Computed values

At the r2SCAN+U+rVV10 level, CuGa2Cl8 (P21/c) shows a magnetisation μ_0M of 0.042 T.
According to r2SCAN+U+rVV10 shifted to the HSE06 gap, Tl3In3VBr8 (R-3m) has a calculated E_onset − E_g of 0.48 eV, an E_onset (direct absorption, α = 10/μm) of 3.30 eV, a 589 nm absorption coefficient due to k-conserving transitions of 0.13 per μm and an ideal solar cell efficiency η (thickness L = 0.5 μm, direct absorption) of 13.6 %.
At the r²SCAN level, CuSc2Se4 (Fd-3m) shows a mean atoms-in-molecules (AIM) basin volume for Cu of 15.1 Å³, a mean atoms-in-molecules (AIM) basin volume for Sc of 10.6 Å³ and a mean atoms-in-molecules (AIM) basin volume for Se of 31.2 Å³.
According to r2SCAN+rVV10, RbKMnS3 (P-1) has an EFG tensor eigenvalue V_zz for Rb of 3.06 ×10²¹ V/m², an EFG asymmetry parameter η at the Rb site of 0.10, a size of the Rb NMR quadrupolar coupling C_Q of 9.89 MHz, a maximum rubidium nuclear quadrupole resonance (NQR) frequency of 4.95 MHz, an EFG tensor eigenvalue V_zz for K of 1.18 ×10²¹ V/m² and an EFG asymmetry parameter η at the K site of 0.98.
At the r²SCAN level, Zn3GaAlSe6 (R3) shows a compression modulus of 46 GPa.
At the r²SCAN level, Y2AlSn (Amm2) shows an EFG tensor eigenvalue V_zz for Al of 1.33 ×10²¹ V/m², an EFG asymmetry parameter η at the Al site of 0.98, a size of the Al NMR quadrupolar coupling C_Q of 4.71 MHz, a maximum aluminum nuclear quadrupole resonance (NQR) frequency of 1.25 MHz, an EFG tensor eigenvalue V_zz for Sn of -6.78 ×10²¹ V/m² and an EFG asymmetry parameter η at the Sn site of 0.16.
At the r²SCAN level, V2MoRh (P4/mmm) shows a site-averaged V spin moment (incl. induced contributions) of 0.49 μ_B.
According to r²SCAN, the 193Ir Mössbauer spectrum of Ti2Co2Ir2ZnIn (P-4m2) has an Ir Mössbauer isomer shift with respect to iridium metal of 0.76 mm/s.